Simulation summary

With HISS, we obtain for a Si dangling-bond site backed by three C and substituted with P, near the Al2O3/4H-SiC(0001) interface (at a depth of 0.9 Å in 4H-SiC, measured from interface 1 between its Si face (0001) and Al2O3) (remark: one site in one model; shallow levels aren't counted) a stable charge state at the VBM of 4H-SiC of 2 e and a lowest-formation-energy charge state at the 4H-SiC conduction band minimum of 0.00 e.
Calculations on interstitially incorporated H close to where the SiO2 film meets the 4H-SiC(11-20) substrate (site in a-SiO2 at 1.8 Å from interface no. 1, coordinated by 1 O in the +1 state and by 1 O in the -1 state) with TASK (remark: one site in one model; shallow levels aren't counted; its rebonding leaves an atom further out short of a bond; the defect moves or rebonds away from this site; the H stays a proton, with its electrons on the stack's own atoms; its depth differs with its charge) yield a stable charge state at the VBM of 4H-SiC of 1 e and a lowest-formation-energy charge state at the 4H-SiC conduction band minimum of -1 e.